rock-salt AsSn, (0 0 1) slab, 11.4 Å film; WC; work function 4.62 eV
monoclinic Ga6TiW [C2/m, monoclinic], (0 1 0) slab, 3.8 Å film; r²SCAN; work function 4.12 eV
orthorhombic Co2Si2VW [Pmc2_1, orthorhombic], (0 1 0) slab, 13.6 Å film; GGA-PBEsol; work function 4.47 eV
RuCo3Ni2 [Pmmm], (110) surface, 8.1 Å film; GGA-PBEsol; work function 5.18 eV
Heusler MnNi2Sn, (1 1 0) slab, 4.2 Å film; LDA; work function 4.48 eV
AlBBe, (110)-cut slab, about 9 Å thick; GGA-PBE; work function 4.45 eV
AuBi2 [Fm-3m], (111) surface, 4.1 Å film; PW91; work function 4.07 eV
orthorhombic ordered Ni2Ge0.5Si0.5 [Pmn2_1, orthorhombic], (1 0 0) slab, 7.5 Å film; GGA-PBEsol; work function 5.01 eV
TiTaGe2 [Amm2], (010) surface, 9.0 Å film; GGA-PBEsol; work function 3.81 eV
L12 Pt3Zn [Pm-3m, cubic], (1 1 1) slab, 8.9 Å film; GGA-PBEsol; work function 5.29 eV
monoclinic ordered Ta0.5Nb0.5P2 [Cm, monoclinic], (0 1 0) slab, 9.7 Å film; GGA-PBEsol; work function 4.51 eV
zinc-blende FeN [F-43m], (110) surface, 7.5 Å film; GGA-PBE; work function 5.07 eV
tetragonal NdRh2Si2 [I4/mmm, tetragonal], (1 0 0) slab, 6.1 Å film; optB88-vdW; work function 3.90 eV
NbCo3 [P63/mmc], (0001) surface, 8.3 Å film; GGA-PBEsol; work function 5.04 eV
orthorhombic NiPdSi2 [Pmn2_1, orthorhombic], (0 1 0) slab, 16.1 Å film; LDA; work function 5.02 eV
tetragonal FeNi3 [I4/mmm, tetragonal], (1 0 0) slab, 5.2 Å film; GGA-PBEsol; work function 4.84 eV
CaCo2Ge2 [I4/mmm], (101) surface, 3.7 Å film; GGA-PBE; work function 4.67 eV
hexagonal PbTi3 [P6_3/mmc, hexagonal], (0001) slab, 4.7 Å film; GGA-PBE; work function 4.20 eV
hexagonal AsTi [P6_3/mmc, hexagonal], (11-20) slab, 5.5 Å film; r²SCAN+rVV10; work function 4.44 eV
W5Mo2 [C2/m], (110) surface, 8.6 Å film; GGA-PBEsol; work function 4.62 eV
orthorhombic Mo2NbW [Cmm2, orthorhombic], (0 1 0) slab, 6.8 Å film; WC; work function 4.50 eV
tetragonal AsNbSi [P4/nmm, tetragonal], (1 0 0) slab, 7.0 Å film; GGA-PBE; work function 4.32 eV
AlSb, Si substituting for Sb in a sheet, 1 in 18; GGA-PBEsol (remark: doubtful); work function 4.20 eV
monoclinic Al4Ni3 [C2/m, monoclinic], (0 0 1) slab, 12.4 Å film; RPBE; work function 4.23 eV